Calculated properties

Q: What does DFT (PBEsol) give for tetragonal Ga3V5 in I-4m2, no. 119?
A: The bulk modulus is 173 GPa.

Task: estimate the PET-OMat-S (machine-learned potential) result for tetragonal Ba2Bi2SSr2 in I4/mmm, no. 139.
Answer: bulk modulus 29 GPa

Q: What does DFT (PBEsol) give for orthorhombic CoMgZr in Cmcm, no. 63?
A: The bulk modulus is 75 GPa.

Q: What does r2SCAN meta-GGA give for Ag4SiCO6 in Pm?
A: The bulk modulus is 88 GPa.

Task: estimate the PET-OMAD-S (machine-learned potential) result for Ru2AlSi in P4/mmm.
Answer: bulk modulus 221 GPa

Q: What does r2SCAN meta-GGA give for rhombohedral FeIrTa3V3 in R3, no. 146?
A: The bulk modulus is 240 GPa.

Task: estimate the DFT (PBEsol) result for tetragonal MgRh2Zn2 in P4/mbm, no. 127.
Answer: bulk modulus 148 GPa

Q: What does PET-OMat-S (machine-learned potential) give for tetragonal PdRh4Ta5 in P4/mmm, no. 123?
A: The bulk modulus is 219 GPa.